(101)-oriented alpha-cristobalite SiO2 with a silanol number of 4.9 OH/nm2 (all single silanols), reaction O-ZnCl* + H2O → O-Zn(OH)* + HCl (co-reactant's ligand exchange; following O-H* + ZnCl2 → O-ZnCl* + HCl; the grafted Zn is bonded to one O and one OH of the surface), 1.63 nm² cell by HSE06-D3(BJ)//r²SCAN+rVV10 (remark: not checked against measurements) → reactant adsorption energy (negative if bound) -0.98 eV, reaction energy with reactants and products at infinite separation 0.94 eV, energy of the separated products relative to the separated reactants for the best site identified 0.80 eV, net energy change for adsorption plus surface reaction, starting from separated reactants and excluding product desorption 0.49 eV, desorption energy of the gas-phase product 0.45 eV
mixed OH- and H-terminated Ge(100)-(2×1), one of each on every dimer, OH all on one side of the dimer row, reaction O-H* + InMe3 → O-InMe2* + CH4 (first ligand exchange), 1.28 nm² cell by r²SCAN+rVV10 (remark: not checked against measurements) → adsorption energy before reaction (negative if bound) -1.08 eV, energy of the separated products relative to the separated reactants -1.75 eV, E_rxn with the gaseous product still adsorbed, relative to the separated reactants -1.94 eV, desorption energy of the gaseous product 0.19 eV
otherwise hydrogen-covered silicon (110) surface, reaction H2O(g) → OH* + H* (dissociative adsorption) at two top atoms that face each other across a trough (bare Si and bare Si), 1.25 nm² cell by HSE06-D3(BJ)//r²SCAN+rVV10 (remark: not checked against measurements) → adsorption energy before reaction (negative if bound) -0.18 eV, reaction energy relative to the separated reactants -2.76 eV
β-Ga2O3(010) covered by 2.9 terminal F and 8.7 bridging F atoms per nm², etch step *GaF2 + HCl(g) → *GaF2-Cl + H (on 1 O) (HCl splitting its H-Cl bond), at a site with one Ga that starts bonded to F at 1.75, F at 1.99, O at 1.87, O at 1.87 and O at 2.05 Å, 1.37 nm² cell by rev-vdW-DF2//r²SCAN+rVV10 (remark: not checked against measurements; the surface is metastable, as it has a lower form) → reactant adsorption energy (negative if bound) -0.62 eV, reaction energy from separated reactants to product -0.55 eV
H-covered InN(0001)-(2×2) surface with N adatoms, reaction Ga(CH3)3(g) + H* → Ga(CH3)2* + CH4(g) (exchange with a surface group; the molecule's C atom bonds to the surface group's H atom, and the rest of the molecule stays on the surface) at a surface N adatom, 1.30 nm² cell by HSE06-D3(BJ)//r²SCAN+rVV10 (remark: not checked against measurements) → adsorption energy before reaction (negative if bound) -0.94 eV, energy of the separated products relative to the separated reactants -0.98 eV, E_rxn with the gaseous product still adsorbed, relative to the separated reactants -1.26 eV, desorption energy of the gaseous product 0.28 eV
OH-terminated α-Al2O3(0001) with a bridging-OH coverage of 15.3 per nm², reaction O-H* + Mn(EtCp)2 → O-Mn(EtCp)* + EtCpH (first ligand exchange), 1.37 nm² cell by r²SCAN+rVV10 (remark: not checked against measurements; the gas's spin state is unsure) → adsorption energy before reaction (negative if bound) -1.52 eV, energy of the separated products relative to the separated reactants -0.79 eV, ΔE_rxn from the separated reactants to the separated products, at the most favourable site found -0.87 eV, E_rxn with the gaseous product still adsorbed, relative to the separated reactants -1.60 eV
NH2/NH-terminated β-Si3N4(0001) (6.0 and 6.0 nm⁻², respectively), reaction N-H* + [Cu(iPr-amd)]2 → N-Cu2(iPr-amd)* + HiPr-amd (first ligand exchange; iPr-amd = N,N'-diisopropylacetamidinato), 1.50 nm² cell by r²SCAN+rVV10 (remark: not checked against measurements) → reactant adsorption energy (negative if bound) -1.34 eV, reaction energy with reactants and products at infinite separation 0.45 eV, energy of the separated products relative to the separated reactants for the best site identified 0.06 eV, net energy change for adsorption plus surface reaction, starting from separated reactants and excluding product desorption -0.68 eV, desorption energy of the gas-phase product 1.13 eV
2×1 dimer-reconstructed diamond(100) surface, one F per dimer atom, etch step (*C)2(*CF)CF + F(g) → (*C)(*CF)CF2 + *C• (F• breaking the C-C back bond), 1.01 nm² cell by HSE06-D3(BJ)//r²SCAN+rVV10 (remark: not checked against measurements) → adsorption energy before reaction (negative if bound) -0.03 eV, reaction energy from the separated reactants to the product 1.97 eV
bare anatase TiO2(101), reaction N2H4 → NHNH2* + H* (dissociative adsorption), 1.16 nm² cell by r²SCAN+rVV10 (remark: not checked against measurements) → reactant adsorption energy (negative if bound) -1.47 eV, reaction energy relative to the separated reactants -0.55 eV, reaction energy from the separated reactants to the product, at the best site found -0.72 eV
4H-SiC(0001), with one H on each top Si atom, etch step (*C)3Si• + PF5(g) → (*C)3SiF + PF4(g) (the dangling bond taking F from PF5), 0.98 nm² cell by HSE06-D3(BJ)//r²SCAN+rVV10 (remark: not checked against measurements; on the hexagonally stacked one of this polytype's two terraces) → reactant adsorption energy (negative if bound) -0.26 eV, ΔE_rxn with reactants and products at infinite separation -1.05 eV, energy of reaction from infinitely separated reactants to surface-bound products prior to desorption -1.33 eV, desorption energy of the gas-phase product 0.28 eV
hydroxylated wurtzite ZnO(0001), with 5.6 bridging OH per nm², reaction O-SnI3* + H2O → O-SnI2(OH)* + HI (co-reactant's ligand exchange; following O-H* + SnI4 → O-SnI3* + HI; the grafted Sn is bonded to two O of the surface; one surface proton has also moved), 1.08 nm² cell by r²SCAN+rVV10 (remark: not checked against measurements; the polar slab has an unscreened field) → adsorption energy before reaction (negative if bound) -1.37 eV, ΔE_rxn from the separated reactants to the separated products, at the most favourable site found 0.96 eV
Si0.5Ge0.5(100)-(2×1), with one Cl on each dimer atom, etch step (*Si)2(*SiCl)GeCl + HCl(g) → (*Si)(*SiCl)GeCl2 + *SiH (HCl breaking the Ge-Si back bond), at the Ge that starts bonded to Cl at 2.16, Si at 2.40, Si at 2.41 and Si at 2.46 Å, whose 2.41 Å bond breaks, 1.22 nm² cell by HSE06-D3(BJ)//r²SCAN+rVV10 (remark: not checked against measurements; one random arrangement of the alloy) → reactant adsorption energy (negative if bound) -0.17 eV, reaction energy from separated reactants to product 0.37 eV